Computed values

| Formula | Space group | System | Method | Remark | Result |
|---|---|---|---|---|---|
| Pt-Ag-Cu compound PtAgCu2 | P4mm, #99 | - | DFT-PBEsol | - | compression modulus 176 GPa |
| Ti-W-Zn compound Ti3WZn2 | P4/mmm, #123 | - | HSE12s | - | V/N 15.8 A^3/atom |
| LiYTe2 | P3m1 | - | DFT-r2SCAN | - | hole effective mass m_h* harmonically averaged over directions 0.384 m0 |
| magnesium cadmium oxide MgCd3O4 | P-43m, #215 | +0.75% [110] uniaxial strain | HSE12 | - | calculated band gap 2.25 eV |
| TiW2C2 | Immm | - | DFT-PBEsol | - | Debye characteristic temperature from elastic data 513.2 K |
| GePbSi2C3Sn | Cm | - | r2SCAN+SOC | - | enthalpy of formation 0.60 eV/atom |
| Mg3PtSi3Ge2 | P-62m | - | PET-OMAD-S (machine-learned potential) | - | Hill shear modulus 16.35 GPa; Hill-averaged Young's modulus 45.95 GPa; elastic stiffness constant C11 98.30 GPa; elastic stiffness constant C12 79.40 GPa; elastic stiffness constant C13 55.68 GPa; elastic stiffness constant C33 152.6 GPa |
| Mg-Sn compound MgSn | P-6m2, #187 | at the lattice parameters of InSn | DFT-PBEsol | - | density of states within about 0.2 eV of the Fermi energy 0.489 states/eV per atom; Drude plasma energy ħω_p averaged over directions 9.402 eV; ab-plane unscreened plasma frequency 9.268 eV; ħω_p,c 9.665 eV; direction-averaged resistivity scaling figure of merit (ρ_0λ) 7.695 10⁻¹⁶ Ω m²; bulk resistivity × MFP, basal plane 8.099 10⁻¹⁶ Ω m² |
| barium lanthanum cobalt oxide BaLaCoO4 | I4mm, #107 | - | DFT-r2SCAN | - | density 6.661 g/cm^3; mean nearest-neighbour distance 2.138 Å; a-axis length 3.782 Å; average distance from the Co site to its 5 nearest neighbors 1.926 Å |
| lanthanum mercury sulfide LaHgS2 | Pmma, #51 | - | N12 | - | density of states within about 0.2 eV of the Fermi energy 0.647 states/eV per atom |
| Pd3Al | R-3m | - | DFT-HSE06 | - | density of states within about 0.4 eV of the Fermi energy 0.547 states/eV per atom; highest Γ-point phonon frequency of the simulation cell 243.8 cm⁻¹ |
| Lu-Ta-Ru compound LuTa2Ru3 | P4/mmm, #123 | - | optB88-vdW | - | density of states within about 0.2 eV of the Fermi energy 0.793 states/eV per atom |
| NaH2N | Pmmn, #59 | - | DFT-HSE06 | - | calculated lowest direct bandgap 3.519 eV |
| B19 TiPt | - | biaxial ε_∥ = -1%, (001) plane | DFT-r2SCAN | without LO-TO splitting | maximum zone-center phonon frequency (no LO-TO splitting) 268 cm⁻¹ |
| Mg-Ni-Au compound Mg2NiAu3 | R-3m, #166 | - | DFT-r2SCAN | - | density 11.08 g/cm^3; mean nearest-neighbour distance 2.710 Å; a-axis length 5.428 Å; length of lattice vector c 12.31 Å; average distance from the Au site to its 6 nearest neighbors 2.670 Å |
| tantalum niobium cobalt germanide Ta3NbCo4Ge4 | P-43m, #215 | - | DFT-PBEsol | - | calculated band gap 1.22 eV |